DFT results

We ran transition-state theory on r²SCAN+rVV10 on the reaction O-Mn(EtCp)* + NH3 → O-Mn(NH2)* + EtCpH (co-reactant's ligand exchange; following O-H* + Mn(EtCp)2 → O-Mn(EtCp)* + EtCpH; the grafted Mn is bonded to one O and one OH of the surface) on hydroxylated α-cristobalite SiO2(101) with 4.9 single silanols per nm² (1.63 nm² surface cell) (remark: this method missed its lab check on barriers; a lower path may exist) and found that its log10[k(400 °C)/s⁻¹], starting from the adsorbed state is 3.1.